Calculated properties

loss of one I atom from adsorbed SiHI$_{2}$ to the Cu(111) surface, leaving SiHI* and I* / harmonic transition-state theory on optB88-vdW//rev-vdW-DF2 (remark: the same calculation in rev-vdW-DF2 missed its lab check on barriers; no saddle, as the path falls straight to the products; a reactant or product has no intact minimum) / log10 of the reverse rate constant in s⁻¹ at 300 °C, per site at unit coverages: 11.1
monoclinic (P21/c) ZrO$_{2}$ with La on 12.5% and Ti on 6.25% of cation sites and compensating vacancies on 3.12% of O sites, fully relaxed, single Zr$_{26}$La$_{4}$Ti$_{2}$O$_{62}$ SQS / DFT-r2SCAN / ⟨ε^S⟩, static relative permittivity: 23.7 / minimum principal static dielectric constant (clamped, constant strain): 19.3 / intermediate principal static dielectric constant (strain-clamped): 25.2 / maximum principal value of the clamped static dielectric tensor (constant strain): 26.6
reactant complex of the gas-phase ligand exchange Ir(C2H4)2Cp + AlH3 → IrH(C2H4)2 + AlH2Cp, multiplicity: singlet / ωB97X-D3(BJ) / S − S(separated reactants) at 298 K and 1 bar: -167.6 J/(mol K) / iridium–aluminum interatomic distance for the additional bond joining the reactants: 2.71 Å / Mayer bond order of the extra iridium–aluminum bond connecting the two reactant fragments: 0.39 / carbon–aluminum interatomic distance for the additional bond joining the reactants: 2.76 Å / Mayer bond order of the extra carbon–aluminum bond connecting the two reactant fragments: 0.13 / Hirshfeld charge of the first reactant fragment: 0.41 e
polar orthorhombic (Pca21) Hf$_{0.5}$Zr$_{0.5}$O$_{2}$ with Ti on 12.5% of the cation sites, no applied stress, one quasirandom Hf$_{14}$Zr$_{14}$Ti$_{4}$O$_{64}$ supercell, lowest-energy route found for polarity inversion of 32 f.u., path unconstrained / HSE06 on r2SCAN+rVV10 geometries (remark: not checked against measurements; may be too low; the saddle is unconfirmed) / transition-state energy for polarization switching, relative to the initial polar state: 19.2 meV per formula unit
gaseous MoF5Cl⁺, doublet, cation of: chloropentafluoromolybdenum / ωB97X-D3(BJ) / highest Hirshfeld atomic spin density on any F atom: 0.01 / Hirshfeld atomic spin population of chlorine: 0.98
Ir(CH2CHCH) adsorbed on Ir(111) / r2SCAN+rVV10//rev-vdW-DF2 (remark: the same calculation in rev-vdW-DF2 missed its lab check) / formation energy relative to Ir(s), CH$_{4}$(g) and H$_{2}$(g): 3.88 eV
isolated Ir adatom on the bare ZrN(100) surface, unreacted with the surface / DFT-PBEsol (remark: the same calculation in r2SCAN+rVV10 missed its lab check) / energy required to remove the adatom from the surface to vacuum as a free atom: 6.19 eV
bare Ru(0001) slab, reaction C5HF6O2* + H2O → Hhfac + OH* at a full inhibitor layer of hexafluoroacetylacetone (enol) (bound by Hhfac → C5HO2F6* + ½ H2; 2.5 per nm²), 1.57 nm² supercell, gas pressure 10 Pa / transition-state theory on rev-vdW-DF2//r2SCAN+rVV10 (remark: r2SCAN+rVV10 missed its lab check on layers' densities and losses) / log10 of the reverse rate constant in s⁻¹ at 250 °C: 12.6 / Arrhenius-form activation energy for release of the gaseous product from the surface at 250 °C: 0.87 eV / lg(k$_{des}$/s⁻¹) for gaseous product desorption, T = 250 °C: 12.5 / log10 of the probability of reaction per gas-surface collision at 250 °C: -5.9